Computed values

BaAgTeF (P4/nmm), tellurium vacancy (V_Te) by DD-RSH-CAM → (2−/−) CTL above the VBM 2.67 eV, (2−/−) CTL below the CBM 0.44 eV
Cd3SiO5 (P4/nmm), Cr on Cd's site, site 2c at 0.25 0.25 0.46 by r2SCAN with HSE06 band edges (remark: further charges may be stable) → zero-phonon line (ZPL) for hole capture at q = +1 1.39 eV, reorganisation energy λ for hole capture by a centre of charge +1 1.17 eV, average phonon energy for hole capture in charge state +1 31 meV, lower bound on the electron–phonon coupling strength (Huang–Rhys S) for hole capture at defect charge +1 37.4, crossing-point barrier for nonradiative multiphonon hole capture by the center in charge state +1 0.01 eV
(0 0 1) Y₁₁Sn₁₀ surface (I4/mmm), half a plane of Sn termination above 4 Y by r2SCAN meta-GGA → E_surf 1.1 J m-2
K(NH3)2NH2 (C2221), (100) surface, ending in 2 H over 2 H, N, 2 H, 2 N, 2 H and 2 K, from the bulk band edges by r2SCAN+rVV10 → E_vac − E_CBM 1.5 eV
Bi1.5La0.5O2Te (I4/mmm), random alloy by HSE06 hybrid DFT → calculated min. direct E_g (sampled k-points) 1.97 eV, calculated bandgap bowing coefficient b -0.46 eV
(0001) Eu₂Co₁₂P₇ surface (P-6), EuCo₆P₄ termination above EuCo₆P₃ by r2SCAN meta-GGA → work function 4.3 eV
Ba₄Zr₃O₁₀ (I4/mmm), oxygen vacancy (V_O), Wyck. 4e, frac. coords [0, 0, 0.07] by r2SCAN with HSE06 band edges (remark: further charges may be stable) → zero-phonon line (ZPL) for hole capture at q = +1 3.53 eV, reorganisation energy λ for hole capture by a centre of charge +1 1.03 eV, average phonon energy for hole capture in charge state +1 54 meV, lower bound on the electron–phonon coupling strength (Huang–Rhys S) for hole capture at defect charge +1 19.3, crossing-point barrier for nonradiative multiphonon hole capture by the center in charge state +1 1.50 eV, peak emission energy E_em for hole capture at charge +1 (if radiative) 2.49 eV
Ga₃AlO₆ (P-1), cerium at the gallium position (Ce_Ga), Wyckoff site 2i, x = 0.08, y = 0.32, z = 0.19 by r2SCAN with HSE06 band edges → number of unpaired electrons per defect of charge +1 0.00, number of unpaired electrons per defect of charge 0 1
Nb₂CBi₂ (R-3m) by r2SCAN+rVV10 → calculated single-layer band gap 0.00 eV
FeTe₂O₅Br (P2₁/c) by r2SCAN+U+rVV10 → absolute local spin moment on Fe including SOC 3.93 μB
ScWN₃ (R3c), interstitial nitrogen (Nᵢ) by r2SCAN with HSE06 band edges (remark: further charges may be stable) → zero-phonon line (ZPL) for hole capture at q = +1 1.37 eV, reorganisation energy λ for hole capture by a centre of charge +1 0.72 eV, average phonon energy for hole capture in charge state +1 53 meV, lower bound on the electron–phonon coupling strength (Huang–Rhys S) for hole capture at defect charge +1 13.5, crossing-point barrier for nonradiative multiphonon hole capture by the center in charge state +1 0.15 eV, peak emission energy E_em for hole capture at charge +1 (if radiative) 0.65 eV
(0 1 0) Sr₃Ge₂B₆O₁₆ surface (P-1), Sr termination above O by r2SCAN meta-GGA → occupied surface-state energy referenced to the valence band top 0.57 eV, energy of the lowest unoccupied surface state below the CBM 0.49 eV, isotropic part of the surface stress tensor (positive for tension) -0.9 N/m